Calculated properties

Formula  Space group  System  Theory  Substitution energy [eV]
In5NAs4  I-4  Hg substituting for In (next to 4 As), 1 in 20  r²SCAN  1.7